Computed values

* amorphous In-Ga-Zn-O (In:Ga:Zn = 1:1:4), Zn atom (bonded to 4 O; 2.73 Å from the defect) at interstitial H (charge -1; as H on metal; nearest metals In at 1.8 Å, Ga at 2.4 Å, Zn at 2.6 Å, Zn at 2.7 Å and Ga at 3.3 Å): LAK on r2SCAN geometries (remark: such values missed their lab check; a learned potential made the glass; usually not the lowest form at this charge) quadrupole coupling C_Q of ⁶⁷Zn 28.5 MHz
* underdense amorphous InGaZnO$_{4}$ of density 5.53 g/cm³, Zn atom (bonded to 3 O; to 4 O without the defect; 3.27 Å from the defect) at an O vacancy (charge +2; the missing O was bonded to 2 In and 2 Zn; nearest metals In at 2.0 Å, Zn at 2.5 Å, In at 2.6 Å, Zn at 3.1 Å and Zn at 3.3 Å): r²SCAN (remark: such values missed their lab check; a learned potential made the glass; includes a lasting rearrangement of the glass) quadrupole coupling C_Q of ⁶⁷Zn 41.9 MHz, field-gradient asymmetry η 0.14